{"compound": "a C dangling bond (backed by three Si) with added H near the interface of SiO2 on the polar faces of 4H-SiC", "system": "0.9 Å into the 4H-SiC from interface 2, the C face, (000-1), of 4H-SiC against SiO2", "method": "HSE06", "remark": "one site in one model; a lower structure may be missing; this method missed its lab check", "binding energy (positive if bound) relative to interstitial H 7.0 Å into the 4H-SiC (Fermi level at the VBM of 4H-SiC) [eV]": 2.75, "binding energy (positive if bound) relative to interstitial H 7.0 Å into the 4H-SiC (Fermi level at mid-gap of 4H-SiC) [eV]": 4.32, "binding energy (positive if bound) relative to interstitial H 7.0 Å into the 4H-SiC (Fermi level at the CBM of 4H-SiC) [eV]": 1.94}